Task: estimate the SevenNet-l3i5 (machine-learned potential) result for Cd2 Cs2 Cu2 S1 Se3 (Cm).
Answer: mean atomic volume 30.7 Å3/atom